Simulation summary

α-Al₂O₃ (R3̄c), Ta dopant on an Al site, charge -1, spin 3/2, about C3 symmetry, nucleus: Al with 6 O at 1.84 to 2.01 Å, 3.51 Å from the atom with the most spin, mean of 3 alike
functional: DD-PBE0 on HSE06 geometries
quadrupole coupling eQVzz/h of ²⁷Al: -6.96 MHz
net spin on the atom (in its Voronoi cell): 0.005 electrons

wurtzite AlN (P6₃mc), Be dopant on an Al site adjacent to a Si dopant on an Al site, charge +1, spin 1/2, about Cs symmetry, nucleus: Al with 4 N at 1.87 to 1.89 Å, 1.89 Å from the atom with the most spin
functional: PBEsol on HSE06 geometries
quadrupole coupling eQVzz/h of ²⁷Al: 3.99 MHz
net spin on the atom (in its Voronoi cell): 0.002 electrons